Simulation summary

Q: What does RPBE ΔSCF on r2SCAN+rVV10 geometries give for a Br atom (in Br2Si; bonded to Si, and to Ir of the surface) of reacted SiBr4 (split into Br2Si (on Ir) and 2 × Br (on Ir)) on clean (111) surface of iridium (θ = 0.98 nm⁻²) (remark: its lab check passed, but had no case like this; other products may be lower)?
A: The BE(Br 3d5/2) relative to the Fermi edge with single-line experimental calibration is 69.04 eV.

Task: estimate the PBEsol ΔSCF on r2SCAN+rVV10 geometries result for a Br atom (bonded to 3 Ru of the surface; one of 3 alike) of reacted SiBr4 (split into BrSi (on Ru) and 3 × Br (on Ru)) on clean (0001) surface of ruthenium (θ = 0.99 nm⁻²) (remark: its lab check passed, but had no case like this; other products may be lower).
Answer: BE(Br 3d5/2) relative to the Fermi edge with single-line experimental calibration 69.37 eV

Task: estimate the PBEsol ΔSCF on r2SCAN+rVV10 geometries result for a Br atom (in Br2Hf; bonded to Hf; one of 2 alike) of the adsorbed product of the step O-H* + O-HfBr3* → (O)2HfBr2* + HBr (earlier: HfBr4 binds at O-H and loses Br as HBr) on amorphous SiO2 with 4.1 OH per nm² (coverage 0.69 per nm²) (remark: its lab check passed, but had no case like this; one small patch, and a learned potential made the glass; the surface is metastable, as it has a lower form; the product may have lower forms).
Answer: Br 3d5/2 binding energy (referenced to the vacuum level of the adsorbate-free surface, calibrated to one measured line) 75.52 eV

Task: estimate the r2SCAN ΔSCF on r2SCAN+rVV10 geometries result for a Br atom (bonded to Ti, and to 2 Cu of the surface; one of 2 alike) of intact adsorbed TiBr4 on clean (111) surface of copper (θ = 1.14 nm⁻²) (remark: its lab check passed, but had no case like this).
Answer: BE(Br 3d5/2) relative to the Fermi edge with single-line experimental calibration 69.04 eV

Q: What does PBEsol ΔSCF on r2SCAN+rVV10 geometries give for a Br atom (bonded to Si; one of 2 alike) of intact adsorbed SiBr4 on clean RuAl(110) (θ = 1.00 nm⁻²) (remark: its lab check passed, but had no case like this; at best metastable, as a reacted form is lower; a charge-transfer final state, so the main line may lie higher)?
A: The BE(Br 3d5/2) relative to the Fermi edge with single-line experimental calibration is 70.24 eV.

Task: estimate the PBEsol ΔSCF on r2SCAN+rVV10 geometries result for a Br atom (bonded to H, and to Hf of the surface; donating an H bond to O) of intact adsorbed HBr on hydroxylated m-HfO2(-111) slab with 2.3 singly coordinated and 2.3 bridge-bonded OH groups per nm² of surface (θ = 0.76 nm⁻²) (remark: its lab check passed, but had no case like this; at best metastable, as a reacted form is lower).
Answer: Br 3d5/2 binding energy (referenced to the vacuum level of the adsorbate-free surface, calibrated to one measured line) 74.98 eV

Task: estimate the r2SCAN ΔSCF on r2SCAN+rVV10 geometries result for a Br atom (bonded to Hf) of intact adsorbed HfBr4 on Mo(110) with one threefold-site O atom per two top-layer Mo atoms (2×1 periodicity) (θ = 0.89 nm⁻²) (remark: its lab check passed, but had no case like this; partly dissociated, with a bond stretched by over 18%).
Answer: BE(Br 3d5/2) relative to the Fermi edge with single-line experimental calibration 68.99 eV

Q: What does PBEsol ΔSCF on r2SCAN+rVV10 geometries give for a Br atom (bonded to Si of the surface; accepting an H bond from N) of reacted HfBr4 (split into Br3Hf (on N) and Br (on Si)) on amorphous Si3N4 bearing 4.3 NH2 groups and 4.3 NH groups per square nanometer (θ = 0.86 nm⁻²) (remark: its lab check passed, but had no case like this; one small patch, and a learned potential made the glass; the surface is metastable, as it has a lower form; other products may be lower)?
A: The Br 3d5/2 binding energy (referenced to the vacuum level of the adsorbate-free surface, calibrated to one measured line) is 73.41 eV.